| Compound | Symmetry | Case | Theory | Remark | Result |
|---|---|---|---|---|---|
| isolated Si adatom on Au(111) | - | - | r2SCAN+rVV10 | - | d_TS(ad–Au), shortest, lowest-barrier hop 2.34 angstrom; Δz from the clean surface's topmost atom, at the saddle point of the hop with the lowest activation energy 1.61 angstrom; net Bader charge at the saddle point of the lowest-energy hopping path 0.94 e; adatom spin moment magnitude (Hirshfeld) at the lowest-barrier hopping saddle point 0.00 Bohr magnetons |
| amorphous In-Ga-Zn oxide (In:Ga:Zn = 3:1:1) | - | Ga atom (bonded to 4 O; 3.94 Å from the defect) at interstitial H (charge +1; as a hydroxyl; nearest metals In at 2.6 Å, In at 2.6 Å, In at 2.6 Å, Ga at 2.7 Å and In at 2.8 Å) | HSE06 on r2SCAN geometries | such values missed their lab check; a learned potential made the glass; includes a lasting rearrangement of the glass | C_Q(⁷¹Ga) -15.0 MHz |
| zinc-blende GaP | F-43m | vacancy-mediated Y diffusion on the Ga sublattice, path: the lowest for long-range travel, charge -3 | HSE06 | not checked against measurements | lowest eigenvalue of the saddle-point elastic dipole tensor relative to the orientation-averaged ground state (positive for lattice expansion) -7.0 eV; second-largest eigenvalue of the migration dipole tensor P_sad − ⟨P_gs⟩, ground state averaged over its orientations, positive sign for dilation 2.9 eV; maximum eigenvalue of the elastic dipole difference P_saddle − ⟨P_gs⟩, with ⟨ ⟩ the average over orientations (positive = expansive) 4.9 eV |
| Mo | Im-3m | pair of oxygen interstitials, 108-atom host supercell | r²SCAN | not checked against measurements; the interaction reaches far, so further shells and periodic images may matter | binding energy of the lowest-energy configuration found (positive = attractive) 0.944 eV |
| 4H-SiC | P63mc | Al on Si's site next to Mg on Si's site, 4H polytype, charge -1, spin 1, on the hexagonal site of Si and the quasi-cubic site of Si, about Cs symmetry, nucleus: Si with 4 C at 1.82 to 1.90 Å, 1.82 Å from the atom with the most spin, mean of 2 alike | HSE06 | - | net unpaired spin inside the atomic Voronoi polyhedron 0.005 electrons; s-projected spin magnetization within the atom's PAW sphere -0.003 electrons; atomic p spin population ρ_p (PAW sphere) -0.008 electrons; d contribution to the site's PAW-sphere spin magnetisation 0.011 electrons |
| amorphous SiC:H with a hydrogen content of 42 at.% (simulation cell Si40C44H60) | - | reaction Si-H + HBr → Si-Br + H2 of one molecule with one Si-H bond, at one 1.49 Å Si–H bond selected for a low transition-state energy, attacked Si coordinated by 1 H and 3 C, leaving H by 1 Si | r2SCAN+rVV10 | this method missed its lab check on reaction energies; the glass is a bond-switching model | ΔG_rxn (25 °C, gas-phase byproduct, each gas at 1 bar) -0.67 eV; ΔG_rxn (400 °C, gas-phase byproduct, each gas at 1 bar) -0.58 eV; ΔG_rxn (900 °C, gas-phase byproduct, each gas at 1 bar) -0.49 eV |
| V_Ga near the Al2SiO5/GaN(0001) interface | - | 0.8 Å deep in GaN from interface 1, the Ga-polar (0001) face of GaN in contact with Al2SiO5, coordinated by 3 N and 1 O | HSE06 | one site in one model; this method missed its lab check | Hubbard U of the defect level, U_eff, with q = -2 as the middle charge state 0.70 eV |
| zinc-blende GaAs | F-43m | Sn-Be pair (SnGa–BeGa), charge 0, Cs symmetry, local vibrational mode: the 3rd highest of 3 | RPBE at r2SCAN's lattice | - | harmonic mode frequency ω (64-site supercell, Brillouin zone sampled at one point) 475 cm⁻¹ |